At the r2SCAN level, Ba2Zn4InAl3 (P-4m2) shows a nearest neighbours (Zn–Al) of 2.64 Å, a nearest neighbours (Zn–In) of 2.77 Å and a nearest neighbours (Ba–Zn) of 3.48 Å. According to r2SCAN, TlLuSe2O8 (P-3m1) has a nearest neighbours (Se–O) of 1.61 Å, a nearest neighbours (Lu–O) of 2.18 Å and a nearest neighbours (Tl–O) of 3.11 Å. According to r2SCAN, Ga2Rh2CoMnTi2 (P-4m2) has a nearest neighbours (Ti–Co) of 2.58 Å, a nearest neighbours (Ti–Rh) of 2.58 Å, a nearest neighbours (Co–Ga) of 2.59 Å, a nearest neighbours (Rh–Ga) of 2.59 Å and a nearest neighbours (Mn–Ga) of 2.64 Å. At the r2SCAN+U+rVV10 level, SnCrMnCl6 (Cc) shows a nearest neighbours (Cr–Cl) of 2.40 Å, a nearest neighbours (Mn–Cl) of 2.50 Å and a nearest neighbours (Sn–Cl) of 2.67 Å. At the r2SCAN level, Zr4FeS8 (C2/m) shows a nearest neighbours (Fe–S) of 2.51 Å and a nearest neighbours (Zr–S) of 2.54 Å. According to r2SCAN, BaCu2P2 (I4/mmm) has a nearest neighbours (Cu–P) of 2.34 Å and a nearest neighbours (Ba–P) of 3.35 Å. At the r2SCAN level, Al3V4Sc2C3 i-MAX phase shows a nearest neighbours (V–C) of 1.99 Å, a nearest neighbours (Sc–C) of 2.31 Å and a nearest neighbours (Al–Al) of 2.64 Å. According to r2SCAN+rVV10, ScH2Cl3 (P6_3/mmc) has a nearest neighbours (H–H) of 0.74 Å and a nearest neighbours (Sc–Cl) of 2.49 Å. At the r2SCAN+rVV10 level, AuPbNaS2 (P2/c) shows a nearest neighbours (Au–S) of 2.30 Å, a nearest neighbours (Pb–S) of 2.82 Å and a nearest neighbours (Na–S) of 2.88 Å. According to r2SCAN, Zn2Rh4FeTi (P4/mmm) has a nearest neighbours (Fe–Rh) of 2.59 Å, a nearest neighbours (Rh–Zn) of 2.59 Å and a nearest neighbours (Ti–Rh) of 2.61 Å. At the r2SCAN level, Zn2RhMg (I4/mmm) shows a nearest neighbours (Mg–Rh) of 2.65 Å and a nearest neighbours (Zn–Zn) of 2.65 Å. According to r2SCAN+rVV10, Pu2Tl2Br7 (Cmmm) has a nearest neighbours (Pu–Br) of 2.97 Å and a nearest neighbours (Tl–Br) of 3.23 Å.